Computed values

SCAN gives fluorite-type silica in Fm-3m (remark: doubtful: it includes the strain energy of another functional's geometry) an E − E(P1) of 1239 meV atom⁻¹.
RPA@r2SCAN predicts that TeSe in Fm-3m (remark: doubtful: it includes the strain energy of another functional's geometry) has an E − E(P1) of 163.1 meV atom⁻¹.